First-principles data

ZrGeO4 in Pmn21; PBEsol; lowest ω_opt(Γ) (< 0 if imaginary): 112.2 cm^-1; orientationally averaged electronic relative permittivity εr,∞: 4.987; direction-averaged lattice contribution to the thermal conductivity at room temperature: 9.829 W m-1 K-1; Tr(κL)/3 at room temperature with zero isotopic mass variance: 9.948 W m-1 K-1; directionally averaged long-wavelength refractive index: 2.233
rhombohedral CGeSi8 in R3m, at a pressure of 16 GPa; PBEsol; lowest ω_opt(Γ) (< 0 if imaginary): 42.32 cm^-1
K2NaCuF6 in Fm-3m; PBEsol; lowest ω_opt(Γ) (< 0 if imaginary): -32.19 cm^-1
Y2Se3 in C2/c; PBEsol; lowest ω_opt(Γ) (< 0 if imaginary): 54.51 cm^-1; direction-averaged lattice contribution to the thermal conductivity at room temperature: 3.307 W m-1 K-1; Tr(κL)/3 at room temperature with zero isotopic mass variance: 3.358 W m-1 K-1